| formula | symmetry | case | theory | result |
|---|---|---|---|---|
| CuCdGaO<sub>3</sub> | P3m1 | pressure: 12 GPa | r2SCAN meta-GGA | ΔV/V -6.666 % |
| Eu<sub>2</sub>BO<sub>3</sub>Br | P2<sub>1</sub>/c | - | PBE+U | formation energy per atom -3.07 eV atom⁻¹ |